Calculated properties

tetragonal SrTiO3, interstitial H atom adjacent to Na on the Sr site, charge 0, C1 but nearly Cs symmetry, local vibrational mode: the only one, mainly a stretch of O-H; r²SCAN (remark: the perfect host has unstable modes in r2SCAN); 1D anharmonic fundamental frequency along this mode: 3588 cm^-1; first overtone ν02 (anharmonic): 7014 cm^-1; anharmonic fundamental frequency with H replaced by D: 2641 cm^-1; anharmonic H/D frequency ratio: 1.359; relative frequency shift due to anharmonicity Δν_anh/ν_harm: -4.2 %